Formula  Symmetry  Theory  Average volume per atom [Å³ per atom]
Th2GaH4  #140  PBEsol  12.9
Mg6S4SeTe  #156  PBEsol  24.7